Relaxed structures from a DFT study of K on Mg's site in MgZnO2 (Pmc21)

They can include metastable forms and reference structures, such as a clean host or a free molecule. Learned potentials proposed many of the starting structures, and made any amorphous part.

A periodic cell (KMg15O32Zn16, charge -1), relaxed in r2SCAN:
64
Lattice="-6.5291 5.614 5.1527 -6.5291 5.614 -5.1527 -6.5291 -5.614 5.1527" pbc="T T T"
Mg -6.526 4.631 -2.438
O -8.209 3.72 -1.967
O -4.843 3.721 -1.967
O -9.82 6.51 -1.971
Mg -6.526 0.94 -0.02
Mg -9.748 0.972 0.027
Mg -3.304 0.973 0.027
Zn -8.209 3.708 0.001
Zn -4.843 3.708 0.001
Zn -11.376 3.792 0.025
Mg -13.056 6.574 0.007
Mg -9.786 6.57 -0.031
Zn -11.429 9.308 0.028
O -6.526 4.597 0.47
O -8.108 1.842 0.6
O -4.943 1.842 0.6
O -13.056 4.7 0.578
O -9.742 4.754 0.635
O -11.404 7.411 0.595
O -11.117 2.059 0.76
O -13.052 9.953 0.802
Mg -6.526 4.586 2.434
Mg -13.055 4.666 2.545
Mg -9.789 -0.956 2.562
Mg -6.526 -0.952 2.609
Mg -3.263 -0.955 2.563
Zn -8.162 1.862 2.577
Zn -4.893 1.862 2.578
Mg -16.336 4.67 2.594
Mg -9.774 4.67 2.594
Zn -14.696 7.475 2.567
Zn -11.417 7.476 2.567
Zn -14.676 1.88 2.654
Zn -11.436 1.877 2.653
O -8.16 -1.867 3.172
O -4.892 -1.866 3.172
O -9.762 0.895 3.182
O -6.527 0.922 3.196
O -14.684 3.814 3.178
O -11.426 3.812 3.177
O -8.14 3.752 3.172
O -4.912 3.752 3.172
O -16.343 6.545 3.206
O -13.056 6.532 3.167
O -9.769 6.545 3.206
O -13.056 0.923 3.277
K -6.526 -4.658 4.984
Mg -9.796 0.958 5.122
Zn -14.684 3.807 5.142
Zn -11.424 3.808 5.141
Zn -8.207 -1.821 5.178
Zn -8.148 3.696 5.18
Mg -13.055 0.957 5.352
O -14.747 1.935 5.648
O -11.364 1.936 5.647
O -8.178 1.799 5.747
O -16.34 4.707 5.749
O -9.767 4.707 5.749
O -9.84 -0.859 5.788
O -13.054 4.714 5.795
O -8.464 -3.554 5.914
O -13.055 0.908 7.645
Zn -14.737 1.9 7.635
Zn -11.374 1.902 7.634

A periodic cell (KMg15O32Zn16, charge +1), relaxed in r2SCAN:
64
Lattice="-6.5291 5.614 5.1527 -6.5291 5.614 -5.1527 -6.5291 -5.614 5.1527" pbc="T T T"
Mg -6.473 4.762 -2.424
O -8.145 3.773 -2.084
O -4.866 3.748 -1.968
O -9.87 6.494 -1.945
Zn -11.412 4.276 -0.163
Zn -8.176 3.7 -0.09
Mg -9.76 0.726 0.043
Mg -6.585 0.956 -0.018
Mg -3.338 1.002 -0.018
Zn -4.889 3.709 0.005
Mg -9.795 6.628 -0.014
Zn -11.271 9.309 0.008
O -6.565 4.556 0.546
O -13.104 4.722 0.547
O -8.258 1.837 0.559
O -4.988 1.844 0.584
O -9.757 4.722 0.579
O -11.466 7.458 0.598
O -12.436 -0.463 0.812
O -11.412 0.583 1.227
Mg -9.814 -0.919 2.517
Mg -3.259 -0.935 2.526
Zn -8.139 1.871 2.531
Zn -4.907 1.862 2.55
Mg -6.511 4.623 2.512
Mg -13.059 4.661 2.522
Mg -9.778 4.673 2.539
Mg -6.573 -0.96 2.552
Zn -14.723 1.853 2.628
Mg -16.341 4.647 2.621
Zn -14.706 7.473 2.631
Zn -11.455 7.501 2.592
Zn -11.496 1.76 2.939
O -11.414 3.718 3.05
O -14.669 3.79 3.118
O -8.183 -1.856 3.208
O -4.902 -1.886 3.158
O -9.711 0.941 3.224
O -6.544 0.91 3.172
O -4.918 3.736 3.207
O -8.145 3.767 3.173
O -16.374 6.547 3.249
O -13.078 6.518 3.167
O -9.822 6.524 3.165
O -13.176 0.95 3.438
K -6.361 -3.867 4.865
Zn -8.455 3.622 5.047
Mg -6.578 1.019 5.127
Zn -14.528 3.673 5.06
Zn -11.455 3.81 5.06
Zn -8.342 -1.792 5.182
Mg -9.766 0.946 5.156
Mg -13.084 0.914 5.458
O -11.355 1.942 5.592
O -14.749 1.882 5.704
O -16.12 4.506 5.723
O -9.817 4.738 5.721
O -9.903 -0.834 5.832
O -8.171 1.9 5.783
O -13.014 4.717 5.752
O -8.489 -3.565 5.894
Zn -11.345 1.875 7.559
O -13.052 0.941 7.668
Zn -14.786 1.922 7.654

A periodic cell (KMg15O32Zn16, atomic moments summing to 0.9 μB), relaxed in r2SCAN:
64
Lattice="-6.5291 5.614 5.1527 -6.5291 5.614 -5.1527 -6.5291 -5.614 5.1527" pbc="T T T"
Mg -6.523 4.635 -2.444
O -8.202 3.729 -1.976
O -4.846 3.728 -1.974
O -9.81 6.514 -1.982
Mg -6.526 0.948 -0.015
Mg -9.728 0.958 0.009
Mg -3.326 0.961 0.01
Zn -8.195 3.712 -0.012
Zn -4.856 3.714 -0.011
Zn -11.369 3.806 0.02
Mg -13.054 6.57 0.007
Mg -9.791 6.573 -0.031
Zn -11.429 9.311 0.022
O -6.526 4.61 0.468
O -8.116 1.856 0.606
O -4.938 1.858 0.607
O -13.055 4.686 0.577
O -9.742 4.742 0.627
O -11.408 7.419 0.59
O -11.102 2.065 0.768
O -13.051 9.996 0.781
Mg -6.523 4.593 2.44
Mg -9.785 -0.962 2.556
Mg -6.526 -0.958 2.603
Mg -3.264 -0.961 2.554
Zn -8.153 1.866 2.582
Zn -4.9 1.865 2.583
Mg -16.34 4.674 2.595
Mg -13.053 4.675 2.55
Mg -9.767 4.673 2.596
Zn -14.691 7.479 2.565
Zn -11.42 7.479 2.565
Zn -14.682 1.881 2.669
Zn -11.423 1.878 2.664
O -8.16 -1.87 3.182
O -4.89 -1.866 3.182
O -9.768 0.899 3.171
O -6.526 0.917 3.194
O -14.683 3.804 3.164
O -11.423 3.801 3.162
O -8.137 3.753 3.171
O -4.91 3.752 3.172
O -16.342 6.55 3.198
O -13.055 6.536 3.172
O -9.768 6.55 3.199
O -13.054 0.946 3.265
K -6.532 -4.604 4.996
Mg -9.789 0.962 5.122
Zn -14.679 3.807 5.134
Zn -11.424 3.808 5.133
Zn -8.213 -1.805 5.172
Zn -8.144 3.701 5.173
Mg -13.053 0.969 5.364
O -14.747 1.935 5.636
O -11.36 1.938 5.638
O -8.17 1.809 5.742
O -16.337 4.705 5.741
O -9.765 4.708 5.74
O -9.839 -0.868 5.78
O -13.052 4.715 5.787
O -8.487 -3.541 5.929
Zn -14.74 1.905 7.621
Zn -11.37 1.907 7.624
O -13.054 0.917 7.655

A periodic cell (KMg39O80Zn40, charge -1), relaxed in r2SCAN:
160
Lattice="13.0582 0 0 6.5291 5.614 -10.3053 6.5291 11.228 5.1527" pbc="T T T"
Mg 13.058 4.672 -7.753
Mg 6.528 4.613 -7.678
Mg 9.779 4.666 -7.745
Mg 16.335 4.664 -7.742
Zn 8.174 7.493 -7.687
Zn 11.417 7.475 -7.74
Zn 14.696 7.476 -7.741
Zn 17.939 7.488 -7.688
Mg 9.783 10.26 -7.734
Mg 13.058 10.261 -7.74
Mg 16.333 10.259 -7.733
Mg 19.586 10.274 -7.725
O 6.529 6.516 -7.129
O 9.816 6.513 -7.089
O 13.057 6.534 -7.128
O 16.296 6.512 -7.089
O 11.423 9.363 -7.148
O 14.692 9.363 -7.148
O 17.967 9.393 -7.092
O 21.207 9.396 -7.092
O 13.055 12.135 -7.136
O 16.332 12.137 -7.122
O 19.584 12.15 -7.113
O 22.838 12.139 -7.123
Zn 11.417 3.788 -5.201
Zn 14.698 3.786 -5.198
Mg 6.529 6.554 -5.159
Mg 13.057 6.573 -5.163
Zn 11.425 9.355 -5.159
Zn 14.688 9.355 -5.159
Mg 13.057 12.178 -5.16
Zn 14.701 14.911 -5.16
Zn 24.473 14.911 -5.156
Zn 4.884 3.736 -5.12
Zn 8.176 3.738 -5.122
Mg 9.796 6.571 -5.135
Mg 16.318 6.571 -5.135
Zn 8.136 9.362 -5.119
Zn 17.982 9.361 -5.119
Mg 16.356 12.151 -5.149
Mg 19.587 12.178 -5.137
Mg 22.818 12.151 -5.149
Zn 17.946 14.958 -5.141
Zn 21.228 14.955 -5.138
O 13.058 4.704 -4.555
O 8.153 7.465 -4.567
O 11.431 7.476 -4.559
O 14.683 7.477 -4.559
O 17.962 7.464 -4.568
O 9.793 10.286 -4.553
O 13.057 10.302 -4.556
O 16.323 10.285 -4.554
O 11.392 13.014 -4.58
O 14.723 13.014 -4.583
O 16.315 15.926 -4.57
O 19.587 15.914 -4.571
O 22.859 15.924 -4.567
O 6.53 4.689 -4.537
O 9.793 4.709 -4.524
O 16.323 4.708 -4.524
O 19.588 10.329 -4.477
O 17.965 13.082 -4.541
O 21.209 13.08 -4.538
O 13.059 15.547 -4.415
Zn 11.372 1.907 -2.677
Zn 14.746 1.904 -2.675
Zn 4.901 1.867 -2.57
Zn 8.164 1.867 -2.571
Mg 13.058 4.649 -2.581
Mg 6.529 4.653 -2.566
Mg 9.798 4.664 -2.559
Mg 16.319 4.663 -2.559
Zn 8.152 7.473 -2.585
Zn 11.429 7.488 -2.577
Zn 14.679 7.488 -2.577
Zn 17.957 7.474 -2.586
Mg 9.808 10.267 -2.593
Mg 13.058 10.283 -2.586
Mg 16.307 10.268 -2.595
Zn 11.431 13.11 -2.605
Zn 14.684 13.111 -2.609
Mg 19.587 10.298 -2.49
Zn 17.973 13.091 -2.529
Zn 21.203 13.087 -2.525
O 14.688 3.75 -1.98
O 4.894 3.75 -1.985
O 8.165 3.751 -1.985
O 11.428 3.751 -1.981
O 6.526 6.526 -1.965
O 9.795 6.542 -1.975
O 13.055 6.525 -1.973
O 16.314 6.542 -1.976
O 8.184 9.355 -2.021
O 11.436 9.368 -1.988
O 14.68 9.369 -1.988
O 17.931 9.355 -2.022
O 9.809 12.132 -2.003
O 16.308 12.135 -2.007
O 13.058 12.151 -1.978
O 17.953 15.003 -2.031
O 21.22 15 -2.029
O 19.586 12.163 -1.869
O 11.399 14.964 -1.944
O 14.717 14.965 -1.946
K 13.06 0.958 -0.16
Mg 6.53 0.936 -0.023
Mg 3.323 0.971 0.003
Mg 9.738 0.969 0.003
Zn 4.894 3.745 0.013
Zn 8.173 3.744 0.013
Zn 11.393 3.796 0.021
Zn 14.728 3.797 0.021
Mg 6.529 6.575 0.007
Mg 9.793 6.603 -0.005
Mg 13.058 6.578 -0.003
Mg 16.324 6.603 -0.006
Zn 8.2 9.336 -0.041
Zn 17.917 9.338 -0.042
Zn 11.434 9.367 0
Zn 14.689 9.368 0
Mg 9.825 12.178 -0.043
Mg 13.06 12.186 -0.006
Mg 16.294 12.18 -0.046
Mg 19.588 12.192 0.203
O 19.588 10.215 0.466
O 17.875 13.146 0.484
O 21.302 13.144 0.486
O 4.955 1.863 0.582
O 8.107 1.862 0.582
O 6.533 4.704 0.597
O 13.059 4.717 0.606
O 3.309 4.766 0.605
O 9.755 4.765 0.606
O 8.162 7.476 0.593
O 11.432 7.489 0.589
O 14.685 7.489 0.588
O 17.954 7.477 0.591
O 9.801 10.315 0.599
O 13.061 10.315 0.606
O 16.318 10.318 0.6
O 11.437 13.077 0.597
O 14.683 13.079 0.596
O 1.952 2.057 0.735
O 11.108 2.056 0.734
Mg 6.529 10.199 2.433
O 19.588 12.142 2.484
Zn 4.884 7.469 2.58
Zn 8.17 7.466 2.583
Zn 11.423 7.483 2.581
Zn 14.685 7.483 2.581
Mg 9.785 10.279 2.576
Mg 13.059 10.26 2.579
Mg 16.332 10.279 2.577
O 8.153 9.364 3.143
O 17.963 9.364 3.146
O 11.418 9.368 3.165
O 14.699 9.368 3.167
O 13.061 12.133 3.165
O 9.788 12.151 3.18
O 16.332 12.151 3.181

A periodic cell (KMg15O32Zn16, charge -1), relaxed in HSE06:
64
Lattice="-6.5291 5.614 5.1527 -6.5291 5.614 -5.1527 -6.5291 -5.614 5.1527" pbc="T T T"
Mg -6.526 4.636 -2.445
O -8.208 3.721 -1.968
O -4.844 3.721 -1.968
O -9.817 6.511 -1.969
Mg -6.526 0.938 -0.016
Mg -9.752 0.974 0.028
Mg -3.3 0.974 0.028
Zn -8.204 3.701 -0.002
Zn -4.848 3.701 -0.002
Zn -11.376 3.793 0.025
Mg -13.055 6.577 0.009
Mg -9.786 6.566 -0.029
Zn -11.43 9.311 0.029
O -6.526 4.595 0.474
O -8.11 1.837 0.603
O -4.942 1.837 0.603
O -13.055 4.703 0.578
O -9.738 4.749 0.631
O -11.401 7.414 0.596
O -11.128 2.056 0.754
O -13.055 9.961 0.796
Mg -6.526 4.587 2.437
Mg -13.055 4.672 2.547
Mg -9.789 -0.953 2.565
Mg -6.526 -0.951 2.609
Mg -3.263 -0.954 2.565
Zn -14.679 1.886 2.649
Zn -11.432 1.886 2.649
Zn -8.162 1.86 2.579
Zn -4.89 1.86 2.579
Mg -16.337 4.67 2.592
Mg -9.773 4.67 2.592
Zn -14.696 7.477 2.567
Zn -11.414 7.477 2.566
O -8.16 -1.866 3.172
O -4.892 -1.866 3.172
O -9.764 0.897 3.183
O -6.526 0.923 3.197
O -14.684 3.817 3.178
O -11.426 3.817 3.177
O -8.14 3.75 3.173
O -4.912 3.75 3.173
O -16.342 6.545 3.203
O -13.055 6.538 3.169
O -9.768 6.545 3.203
O -13.055 0.93 3.269
K -6.526 -4.661 4.995
Mg -9.795 0.953 5.123
Zn -14.688 3.801 5.138
Zn -11.422 3.801 5.138
Zn -8.205 -1.821 5.177
Zn -8.151 3.697 5.181
Mg -13.055 0.956 5.353
O -8.181 1.8 5.749
O -14.749 1.932 5.65
O -11.362 1.932 5.65
O -9.771 4.707 5.75
O -9.844 -0.865 5.784
O -16.34 4.707 5.75
O -13.055 4.707 5.792
O -8.454 -3.557 5.907
Zn -14.736 1.902 7.634
Zn -11.374 1.902 7.634
O -13.055 0.909 7.658

A periodic cell (KMg15O32Zn16, net moment 1 μB), relaxed in HSE06:
64
Lattice="-6.5291 5.614 5.1527 -6.5291 5.614 -5.1527 -6.5291 -5.614 5.1527" pbc="T T T"
Mg -9.78 4.644 -2.585
Mg -6.516 4.629 -2.474
O -8.187 3.721 -1.975
O -4.839 3.72 -1.979
O -9.803 6.516 -1.99
Mg -6.532 0.948 -0.007
Mg -3.397 0.893 -0.027
Mg -9.757 0.975 0.022
Zn -8.191 3.701 -0.009
Zn -4.876 3.712 -0.021
Zn -11.357 3.776 0.013
Mg -13.039 6.576 0.006
Mg -9.796 6.558 -0.03
Zn -11.431 9.33 0.024
O -6.523 4.599 0.494
O -8.117 1.841 0.606
O -4.923 1.85 0.611
O -13.045 4.69 0.584
O -9.738 4.741 0.619
O -11.396 7.427 0.588
O -11.17 2.025 0.731
O -13.054 10.02 0.759
Mg -9.787 -0.956 2.545
Mg -6.525 4.588 2.458
Mg -6.51 -0.959 2.588
Zn -11.4 1.881 2.64
Zn -8.158 1.852 2.58
Zn -4.908 1.865 2.597
Mg -16.342 4.679 2.61
Mg -13.033 4.674 2.557
Mg -9.759 4.654 2.577
Zn -14.681 7.472 2.571
Zn -11.412 7.478 2.552
Zn -14.664 1.875 2.829
O -8.152 -1.881 3.168
O -4.885 -1.868 3.169
O -9.757 0.882 3.192
O -6.521 0.905 3.195
O -8.138 3.738 3.173
O -4.904 3.747 3.171
O -14.678 3.801 3.15
O -11.41 3.805 3.175
O -16.328 6.545 3.199
O -13.036 6.535 3.178
O -9.75 6.541 3.192
O -13.041 0.924 3.256
K -6.637 -4.586 5.027
Zn -8.191 -1.676 5.117
Mg -9.788 0.953 5.133
Zn -14.677 3.816 5.136
Zn -11.414 3.772 5.135
Zn -8.133 3.677 5.173
Mg -13.038 0.942 5.361
O -14.736 1.927 5.609
O -11.358 1.915 5.664
O -16.323 4.704 5.736
O -9.832 -0.897 5.789
O -8.164 1.788 5.751
O -13.04 4.706 5.773
O -9.758 4.694 5.752
O -8.551 -3.49 5.953
Zn -14.732 1.895 7.59
Zn -11.369 1.895 7.65
O -13.057 0.911 7.697

A periodic cell (KMg15O32Zn16, charge +1), relaxed in HSE06 with forces of up to 0.12 eV/Å left:
64
Lattice="-6.5291 5.614 5.1527 -6.5291 5.614 -5.1527 -6.5291 -5.614 5.1527" pbc="T T T"
Mg -6.469 4.764 -2.407
O -8.146 3.776 -2.079
O -4.864 3.742 -1.966
O -9.877 6.497 -1.944
Zn -11.411 4.276 -0.171
Zn -8.177 3.708 -0.086
Mg -9.753 0.729 0.034
Mg -6.583 0.958 -0.015
Mg -3.333 1.004 -0.014
Zn -4.891 3.709 0.005
Mg -9.798 6.628 -0.013
Zn -11.266 9.314 0.004
O -6.563 4.561 0.541
O -13.095 4.721 0.549
O -8.257 1.841 0.561
O -4.985 1.844 0.587
O -9.765 4.721 0.58
O -11.468 7.465 0.598
O -12.414 -0.45 0.833
O -11.42 0.58 1.206
Mg -9.815 -0.922 2.521
Mg -3.256 -0.93 2.528
Zn -8.149 1.87 2.535
Mg -6.51 4.626 2.506
Mg -13.059 4.662 2.527
Mg -9.784 4.672 2.541
Mg -6.579 -0.957 2.552
Zn -14.734 1.861 2.633
Zn -4.913 1.863 2.552
Mg -16.341 4.65 2.614
Zn -14.707 7.48 2.627
Zn -11.453 7.493 2.593
Zn -11.494 1.753 2.948
O -11.416 3.713 3.054
O -14.671 3.794 3.12
O -8.182 -1.866 3.204
O -4.904 -1.879 3.154
O -9.714 0.934 3.231
O -6.55 0.912 3.173
O -4.918 3.739 3.204
O -8.145 3.77 3.171
O -13.082 6.52 3.167
O -9.819 6.522 3.167
O -16.374 6.55 3.241
O -13.179 0.954 3.436
K -6.374 -3.902 4.855
Zn -8.458 3.617 5.04
Mg -6.576 1.018 5.13
Zn -14.539 3.676 5.061
Zn -11.453 3.816 5.063
Zn -8.332 -1.804 5.179
Mg -9.762 0.94 5.16
Mg -13.084 0.92 5.459
O -11.348 1.944 5.589
O -14.753 1.881 5.702
O -16.124 4.514 5.724
O -13.018 4.716 5.749
O -9.811 4.736 5.721
O -9.894 -0.843 5.825
O -8.168 1.902 5.78
O -8.482 -3.571 5.895
Zn -14.783 1.911 7.649
Zn -11.346 1.884 7.554
O -13.046 0.941 7.669

A periodic cell (KMg15O32Zn16, net moment 1 μB), relaxed in HSE06 with forces of up to 0.12 eV/Å left:
64
Lattice="-6.5291 5.614 5.1527 -6.5291 5.614 -5.1527 -6.5291 -5.614 5.1527" pbc="T T T"
Mg -6.524 4.639 -2.467
O -8.199 3.727 -1.977
O -4.849 3.727 -1.978
O -9.809 6.511 -1.984
Mg -9.715 0.948 0.006
Mg -6.524 0.946 -0.011
Mg -3.342 0.941 0.002
Zn -8.186 3.709 -0.014
Zn -4.867 3.711 -0.015
Zn -11.366 3.837 0.004
Mg -13.053 6.572 0.005
Mg -9.794 6.569 -0.031
Zn -11.443 9.321 0.023
O -6.526 4.608 0.482
O -8.116 1.85 0.608
O -4.931 1.852 0.609
O -13.054 4.684 0.581
O -9.741 4.739 0.626
O -11.407 7.419 0.588
O -11.1 2.073 0.768
O -13.055 10.033 0.767
Mg -6.526 4.596 2.451
Mg -9.79 -0.961 2.552
Mg -6.525 -0.96 2.593
Mg -3.26 -0.963 2.554
Zn -8.149 1.863 2.586
Zn -4.904 1.863 2.588
Mg -16.347 4.674 2.597
Mg -13.052 4.679 2.555
Mg -9.762 4.671 2.594
Zn -14.688 7.481 2.56
Zn -11.418 7.482 2.558
Zn -14.689 1.882 2.703
Zn -11.416 1.883 2.693
O -8.16 -1.872 3.177
O -4.89 -1.871 3.176
O -9.769 0.895 3.173
O -6.525 0.909 3.193
O -8.139 3.747 3.17
O -4.911 3.748 3.169
O -14.687 3.805 3.155
O -11.421 3.806 3.159
O -16.34 6.548 3.199
O -13.052 6.539 3.173
O -9.765 6.548 3.198
O -13.054 0.951 3.251
K -6.531 -4.554 5.031
Mg -9.785 0.954 5.123
Zn -14.686 3.797 5.128
Zn -11.422 3.793 5.13
Zn -8.212 -1.767 5.154
Zn -8.136 3.703 5.176
Mg -13.053 0.956 5.369
O -14.747 1.927 5.637
O -11.36 1.925 5.641
O -8.171 1.803 5.743
O -16.334 4.703 5.739
O -9.773 4.702 5.741
O -9.838 -0.879 5.781
O -13.054 4.704 5.775
O -8.489 -3.534 5.926
Zn -14.739 1.901 7.618
Zn -11.369 1.901 7.623
O -13.054 0.919 7.687

A periodic cell (KMg15O32Zn16, charge +1), relaxed in DD-RSH-CAM with forces of up to 0.14 eV/Å left:
64
Lattice="-6.5291 5.614 5.1527 -6.5291 5.614 -5.1527 -6.5291 -5.614 5.1527" pbc="T T T"
Mg -6.458 4.769 -2.394
O -8.144 3.783 -2.072
O -4.862 3.746 -1.958
O -9.875 6.499 -1.938
Zn -11.423 4.285 -0.191
Zn -8.184 3.709 -0.076
Mg -9.731 0.716 0.028
Mg -6.574 0.95 -0.019
Mg -3.336 1.002 -0.012
Zn -4.892 3.706 0.011
Mg -9.798 6.619 -0.014
Zn -11.253 9.325 0
O -6.564 4.563 0.536
O -8.244 1.829 0.561
O -4.984 1.837 0.588
O -13.093 4.733 0.559
O -9.778 4.725 0.58
O -11.464 7.47 0.589
O -12.361 -0.437 0.873
O -11.401 0.597 1.203
Mg -9.816 -0.919 2.527
Mg -6.583 -0.948 2.549
Mg -3.247 -0.919 2.526
Zn -8.157 1.86 2.539
Mg -6.515 4.633 2.488
Mg -13.067 4.663 2.532
Mg -9.799 4.68 2.536
Zn -14.739 1.868 2.636
Zn -4.917 1.861 2.556
Mg -16.345 4.66 2.6
Zn -14.7 7.485 2.623
Zn -11.452 7.496 2.592
Zn -11.479 1.748 2.968
O -4.902 -1.866 3.136
O -11.423 3.72 3.074
O -14.682 3.8 3.124
O -8.178 -1.866 3.195
O -6.551 0.913 3.183
O -4.919 3.748 3.196
O -8.156 3.771 3.153
O -13.079 6.519 3.17
O -9.82 6.522 3.168
O -16.371 6.551 3.239
O -9.71 0.924 3.254
O -13.169 0.953 3.428
K -6.386 -3.952 4.859
Zn -8.479 3.609 5.022
Mg -6.578 1.019 5.135
Zn -14.554 3.68 5.066
Zn -11.459 3.812 5.08
Zn -8.318 -1.809 5.177
Mg -9.761 0.926 5.169
Mg -13.091 0.915 5.449
O -11.345 1.932 5.582
O -14.757 1.875 5.69
O -16.123 4.519 5.735
O -9.819 4.733 5.723
O -9.883 -0.852 5.819
O -8.174 1.899 5.772
O -13.028 4.714 5.752
O -8.493 -3.573 5.893
Zn -11.355 1.883 7.549
Zn -14.781 1.908 7.636
O -13.051 0.941 7.653

A periodic cell (KMg15O32Zn16, charge -1), relaxed in DD-RSH-CAM:
64
Lattice="-6.5291 5.614 5.1527 -6.5291 5.614 -5.1527 -6.5291 -5.614 5.1527" pbc="T T T"
Mg -6.526 4.638 -2.461
O -8.206 3.727 -1.97
O -4.846 3.727 -1.971
O -9.821 6.511 -1.96
Mg -6.526 0.933 -0.011
Mg -9.747 0.971 0.027
Mg -3.306 0.971 0.027
Zn -8.197 3.705 -0.003
Zn -4.856 3.705 -0.003
Zn -11.373 3.791 0.028
Mg -13.055 6.565 0.009
Mg -9.788 6.559 -0.026
Zn -11.428 9.305 0.029
O -6.526 4.599 0.489
O -8.108 1.835 0.598
O -4.944 1.835 0.598
O -13.055 4.7 0.592
O -9.738 4.748 0.634
O -11.402 7.406 0.592
O -11.116 2.051 0.748
O -13.056 9.948 0.792
Mg -6.526 4.603 2.441
Mg -9.791 -0.945 2.569
Mg -6.526 -0.949 2.605
Mg -3.261 -0.945 2.569
Zn -14.691 1.89 2.647
Zn -11.419 1.89 2.647
Zn -8.159 1.859 2.578
Zn -4.892 1.859 2.578
Mg -16.338 4.679 2.59
Mg -13.055 4.679 2.557
Mg -9.772 4.679 2.591
Zn -14.694 7.478 2.567
Zn -11.416 7.478 2.567
O -8.161 -1.859 3.167
O -4.891 -1.859 3.167
O -9.76 0.898 3.193
O -6.526 0.918 3.201
O -14.687 3.823 3.176
O -11.423 3.824 3.176
O -8.141 3.754 3.166
O -4.911 3.755 3.166
O -16.341 6.547 3.203
O -13.055 6.54 3.176
O -9.769 6.547 3.203
O -13.055 0.93 3.256
K -6.526 -4.666 5.011
Mg -9.794 0.945 5.127
Zn -14.692 3.797 5.138
Zn -11.419 3.797 5.138
Zn -8.208 -1.823 5.18
Zn -8.154 3.69 5.182
Mg -13.055 0.951 5.347
O -14.75 1.924 5.645
O -11.36 1.924 5.646
O -8.179 1.792 5.745
O -9.843 -0.866 5.786
O -16.338 4.708 5.758
O -13.056 4.704 5.79
O -9.774 4.708 5.758
O -8.466 -3.563 5.901
Zn -14.734 1.903 7.627
Zn -11.376 1.903 7.627
O -13.055 0.915 7.665

A periodic cell (KMg15O32Zn16, net moment 1 μB), relaxed in DD-RSH-CAM:
64
Lattice="-6.5291 5.614 5.1527 -6.5291 5.614 -5.1527 -6.5291 -5.614 5.1527" pbc="T T T"
Mg -9.775 4.657 -2.585
Mg -6.519 4.632 -2.487
O -8.187 3.726 -1.976
O -4.844 3.727 -1.981
O -9.804 6.517 -1.969
Mg -6.537 0.945 -0.008
Mg -3.416 0.876 -0.043
Mg -9.756 0.974 0.019
Zn -8.18 3.703 -0.008
Zn -4.869 3.709 -0.019
Zn -11.355 3.776 0.014
Mg -9.802 6.547 -0.018
Mg -13.035 6.575 0.004
Zn -11.43 9.325 0.021
O -6.515 4.594 0.507
O -8.118 1.837 0.601
O -4.925 1.837 0.602
O -13.042 4.697 0.59
O -9.736 4.735 0.62
O -11.396 7.425 0.587
O -11.158 2.025 0.729
O -13.058 9.999 0.759
Mg -9.794 -0.947 2.549
Mg -6.524 4.601 2.461
Mg -6.502 -0.952 2.579
Zn -11.392 1.882 2.638
Zn -8.153 1.851 2.579
Zn -4.902 1.865 2.592
Mg -16.336 4.683 2.602
Mg -13.036 4.679 2.561
Mg -9.759 4.657 2.572
Zn -14.684 7.473 2.572
Zn -11.417 7.482 2.554
Zn -14.668 1.878 2.884
O -8.148 -1.867 3.155
O -4.879 -1.858 3.161
O -9.753 0.884 3.199
O -6.516 0.905 3.197
O -8.138 3.741 3.166
O -14.678 3.806 3.163
O -11.411 3.811 3.174
O -4.901 3.753 3.163
O -16.33 6.542 3.197
O -13.039 6.535 3.181
O -9.755 6.538 3.187
O -13.037 0.92 3.252
K -6.634 -4.599 5.042
Zn -8.183 -1.645 5.1
Mg -9.791 0.95 5.134
Zn -14.684 3.82 5.146
Zn -11.415 3.763 5.135
Zn -8.14 3.67 5.172
Mg -13.033 0.927 5.36
O -14.735 1.917 5.597
O -8.165 1.779 5.747
O -11.36 1.905 5.662
O -16.329 4.708 5.745
O -9.824 -0.893 5.786
O -13.038 4.706 5.769
O -9.766 4.693 5.754
O -8.567 -3.5 5.943
Zn -14.731 1.897 7.584
Zn -11.374 1.897 7.646
O -13.06 0.916 7.702

A periodic cell (KMg15O32Zn16, charge +1, net moment 2 μB), relaxed in HSE06:
64
Lattice="-6.5291 5.614 5.1527 -6.5291 5.614 -5.1527 -6.5291 -5.614 5.1527" pbc="T T T"
Mg -6.515 4.64 -2.24
O -8.195 3.725 -1.988
O -4.825 3.721 -1.986
O -9.809 6.534 -1.981
Mg -3.392 0.919 -0.04
Mg -9.767 0.995 0.011
Mg -6.532 0.963 -0.005
Zn -8.221 3.704 -0.009
Zn -4.838 3.715 -0.017
Zn -11.385 3.754 0.005
Mg -13.039 6.565 -0.003
Mg -9.802 6.554 -0.024
Zn -11.289 9.27 -0.034
O -6.521 4.621 0.405
O -8.125 1.858 0.601
O -4.919 1.869 0.609
O -13.046 4.699 0.589
O -9.763 4.733 0.608
O -11.415 7.451 0.596
O -11.228 1.99 0.71
O -13.048 9.869 0.834
Mg -6.522 4.593 2.384
Mg -6.508 -0.952 2.593
Mg -3.261 -0.951 2.574
Mg -9.776 -0.938 2.555
Zn -11.392 1.901 2.632
Zn -8.154 1.852 2.569
Zn -4.909 1.863 2.586
Mg -16.331 4.694 2.594
Mg -13.031 4.676 2.559
Mg -9.765 4.667 2.56
Zn -14.683 7.463 2.597
Zn -11.409 7.47 2.578
Zn -14.678 1.9 2.846
O -8.15 -1.871 3.166
O -4.883 -1.856 3.167
O -9.754 0.905 3.195
O -6.522 0.921 3.191
O -13.044 0.95 3.242
O -14.682 3.817 3.16
O -11.401 3.813 3.179
O -8.121 3.764 3.167
O -4.916 3.77 3.167
O -13.036 6.541 3.179
O -9.746 6.548 3.179
O -16.331 6.554 3.19
K -6.633 -4.719 5.03
Zn -8.17 -1.697 5.113
Mg -9.784 0.954 5.136
Zn -8.273 3.62 5.111
Zn -14.661 3.837 5.141
Zn -11.425 3.789 5.136
Mg -13.036 0.987 5.363
O -14.749 1.943 5.603
O -11.343 1.934 5.666
O -16.328 4.725 5.741
O -9.809 -0.894 5.78
O -8.144 1.817 5.76
O -13.035 4.723 5.778
O -9.74 4.721 5.751
O -8.519 -3.509 5.945
Zn -14.726 1.912 7.589
O -13.058 0.907 7.691
Zn -11.375 1.911 7.654
